First-principles data

Calculations on diindium trioxide (In2O3) (C2/m) with PBEsol yield an energy relative to the Ia-3 phase of 92.93 meV atom⁻¹.
With r²SCAN+rVV10, we obtain for yttrium sesquioxide (Y2O3) (P21/m) (remark: doubtful: it includes the strain energy of another functional's geometry) an energy relative to the Ia-3 phase of 65.57 meV atom⁻¹.